- orthorhombic ThS2(001)/rhombohedral Ga2O3(0001) heterojunction: r²SCAN+rVV10 with HSE06 band edges valence offset (film less substrate) 2.87 eV, conduction offset (film less substrate) -0.112 eV
- orthorhombic YScO3(001)/orthorhombic BaB2Se6(001) heterojunction: r²SCAN+rVV10 with HSE06 band edges valence offset (film less substrate) -1.67 eV, conduction offset (film less substrate) 2.04 eV
- F-43m CdTe(100) on P-3m1 AgScSe2(10-10): r²SCAN+rVV10 with HSE06 band edges valence offset (film less substrate) -0.109 eV, conduction offset (film less substrate) -0.168 eV
- tetragonal HfO2(001)/tetragonal Ca2ZnN2(001) heterojunction: r²SCAN+rVV10 with HSE06 band edges valence offset (film less substrate) -5.35 eV, conduction offset (film less substrate) -0.646 eV
- orthorhombic SiSe2(010)/cubic GaAs(110) heterojunction: r²SCAN+rVV10 with HSE06 band edges valence offset (film less substrate) -1.08 eV, conduction offset (film less substrate) 0.273 eV
- P-3m1 CaMg2Bi2(0001) on Fm-3m Rb2PtCl6(111): r²SCAN+rVV10 with HSE06 band edges valence offset (film less substrate) 2.73 eV, conduction offset (film less substrate) 0.290 eV
- orthorhombic OsP2(101)/cubic MgO(100) heterojunction: r²SCAN+rVV10 with HSE06 band edges valence offset (film less substrate) 2.24 eV, conduction offset (film less substrate) -3.07 eV
- cubic Cu3TaTe4(100)/cubic GaAs(110) heterojunction: r²SCAN+rVV10 with HSE06 band edges valence offset (film less substrate) 0.635 eV, conduction offset (film less substrate) 0.962 eV
- tetragonal BaTe3(001)/cubic AlAs(100) heterojunction: r²SCAN+rVV10 with HSE06 band edges valence offset (film less substrate) -0.00365 eV, conduction offset (film less substrate) -0.601 eV
- cubic RbCaF3(110)/rhombohedral CuInO2(01-12) heterojunction: r²SCAN+rVV10 with HSE06 band edges valence offset (film less substrate) -4.53 eV, conduction offset (film less substrate) 2.50 eV
- tetragonal InGaAs2(100) [zincblende (110)]/cubic Cu2O(110) heterojunction: r²SCAN+rVV10 with HSE06 band edges valence offset (film less substrate) 0.449 eV, conduction offset (film less substrate) -0.944 eV
- Pbcn AlTaO4(010) on R-3m Sb2Te3(0001): r²SCAN+rVV10 with HSE06 band edges valence offset (film less substrate) -2.59 eV, conduction offset (film less substrate) 2.19 eV
- tetragonal GeO2(100)/monoclinic ZrO2(110) heterojunction: r²SCAN+rVV10 with HSE06 band edges valence offset (film less substrate) -0.735 eV, conduction offset (film less substrate) -2.19 eV
- tetragonal PdS(110)/cubic K2Pt(110) heterojunction, coincidence cell 2: r²SCAN+rVV10 with HSE06 band edges valence offset (film less substrate) 0.125 eV, conduction offset (film less substrate) -0.819 eV
- cubic CdTe(110)/cubic GaN(110) heterojunction: r²SCAN+rVV10 with HSE06 band edges valence offset (film less substrate) 1.03 eV, conduction offset (film less substrate) -0.682 eV
- tetragonal ScPO4(110)/triclinic CaGe2O5(10-1) heterojunction: r²SCAN+rVV10 with HSE06 band edges valence offset (film less substrate) -0.131 eV, conduction offset (film less substrate) 1.91 eV
- tetragonal BaTiO3(100)/tetragonal AgInTe2(001) heterojunction: r²SCAN+rVV10 with HSE06 band edges valence offset (film less substrate) -3.01 eV, conduction offset (film less substrate) -0.519 eV
- rhombohedral CuGaO2(01-12)/tetragonal CdSnAs2(100) heterojunction: r²SCAN+rVV10 with HSE06 band edges valence offset (film less substrate) -0.895 eV, conduction offset (film less substrate) 1.35 eV
- monoclinic AlNbO4(001)/cubic LiI(111) heterojunction: r²SCAN+rVV10 with HSE06 band edges valence offset (film less substrate) -3.64 eV, conduction offset (film less substrate) -3.49 eV
- I-42m Cu2CdSiTe4(103) on Pnma CaSc2O4(100): r²SCAN+rVV10 with HSE06 band edges valence offset (film less substrate) 1.62 eV, conduction offset (film less substrate) -2.43 eV
- orthorhombic Na2PtO2(011)/tetragonal Dy2O2Te(101) heterojunction: r²SCAN+rVV10 with HSE06 band edges (remark: 4f levels left out) valence offset (film less substrate) -0.872 eV, conduction offset (film less substrate) 0.650 eV
- rhombohedral B6As(10-11)/cubic C(110) heterojunction: r²SCAN+rVV10 with HSE06 band edges valence offset (film less substrate) -0.724 eV, conduction offset (film less substrate) -2.64 eV
- tetragonal AgAlSe2(101)/tetragonal Bi2O2Te(103) heterojunction: r²SCAN+rVV10 with HSE06 band edges valence offset (film less substrate) -0.108 eV, conduction offset (film less substrate) 2.00 eV
- Fd-3m Si(110) on Ia-3 Dy2O3(110): r²SCAN+rVV10 with HSE06 band edges (remark: 4f levels left out) valence offset (film less substrate) 3.28 eV, conduction offset (film less substrate) -1.10 eV
- orthorhombic TlI(001)/cubic SrTiO3(110) heterojunction: r²SCAN+rVV10 with HSE06 band edges valence offset (film less substrate) 1.35 eV, conduction offset (film less substrate) 0.260 eV
- P-3m1 BaMg2As2(10-11) on P42/mnm TiO2(100): r²SCAN+rVV10 with HSE06 band edges valence offset (film less substrate) 2.72 eV, conduction offset (film less substrate) 0.921 eV
- monoclinic SrGa4O7(001)/cubic CdTe(110) heterojunction: r²SCAN+rVV10 with HSE06 band edges valence offset (film less substrate) -2.02 eV, conduction offset (film less substrate) 1.06 eV
- cubic PbF2(110)/cubic InP(110) heterojunction: r²SCAN+rVV10 with HSE06 band edges valence offset (film less substrate) -2.47 eV, conduction offset (film less substrate) 1.58 eV
- tetragonal ZrGeO4(001)/orthorhombic GeAsSe(001) heterojunction: r²SCAN+rVV10 with HSE06 band edges valence offset (film less substrate) -2.05 eV, conduction offset (film less substrate) 1.50 eV
- cubic GaP(100)/tetragonal ZnAl2Se4(100) heterojunction: r²SCAN+rVV10 with HSE06 band edges valence offset (film less substrate) 0.600 eV, conduction offset (film less substrate) -0.416 eV
- hexagonal MoTe2(0001)/rhombohedral GaF3(0001) heterojunction: r²SCAN+rVV10 with HSE06 band edges valence offset (film less substrate) 7.08 eV, conduction offset (film less substrate) 0.529 eV
- tetragonal BaMoO4(001)/cubic Si(110) heterojunction, coincidence cell 2: r²SCAN+rVV10 with HSE06 band edges valence offset (film less substrate) -4.49 eV, conduction offset (film less substrate) -0.0759 eV